InSn2 (I4/mmm)
functional: r²SCAN+rVV10+SOC
average volume per atom: 26.4 Å³/atom

Pd$_3$MnPtNi$_7$ (Pmm2)
functional: PBEsol
average volume per atom: 12.1 Å³/atom

Fe$_3$Co$_2$Ni$_3$B$_4$ (Cm)
functional: PBEsol
average volume per atom: 8.5 Å³/atom

Ba$_8$Mg$_2$InSn (I4/mmm)
functional: PBEsol
average volume per atom: 45.2 Å³/atom

ZrTiMo2C4 (C2/m)
functional: PET-OMat-S (machine-learned potential)
average volume per atom: 10.9 Å³/atom

Cs$_2$PbGe$_2$Te$_4$ (C2/m)
functional: PBEsol
average volume per atom: 35.7 Å³/atom

HgZnSn$_2$Sb$_4$ (Ama2)
functional: r²SCAN
average volume per atom: 33.4 Å³/atom

Ga3NAsSb (Cm)
functional: PET-OMAD-S (machine-learned potential)
average volume per atom: 19.7 Å³/atom

Pb$_2$CdSSe$_2$ (C2)
functional: MS-PBEl
average volume per atom: 26.6 Å³/atom

In$_3$GaAl$_2$As$_5$P (Cm)
functional: r²SCAN
average volume per atom: 25.0 Å³/atom

CsRb$_3$Cd$_4$O$_2$Se$_4$ (P1)
functional: HSE06
average volume per atom: 28.5 Å³/atom

AuCu5 (Cmmm)
functional: r²SCAN+SOC
average volume per atom: 12.5 Å³/atom

Fr2Ni3S4 (Fmmm)
functional: r²SCAN
average volume per atom: 25.8 Å³/atom

GeSiO4 (Pmmm)
functional: PBEsol
average volume per atom: 8.7 Å³/atom

Pd6AuIn5 (Immm)
functional: r²SCAN
average volume per atom: 17.3 Å³/atom

YPd$_3$Au$_4$ (I4/mmm)
functional: PBEsol
average volume per atom: 16.9 Å³/atom